First-principles data

| formula | space group | case | functional | result |
|---|---|---|---|---|
| monoclinic Zr6HfGeO16 | No. 5 | - | MACE-MPA-0 (machine-learned potential) | K_0 176 GPa |
| rhombohedral Cs2CdSeSO6 | No. 160 | at p = 4.5 GPa | DFT (r2SCAN) | length of lattice vector a 5.665 angstrom; c 19.94 angstrom; ρ 5.261 g cm⁻³; average nearest-neighbor distance 1.938 angstrom; distance from sulfur to the closest atom in its first coordination shell 1.535 angstrom; maximum first-shell bond length around sulfur 1.535 angstrom |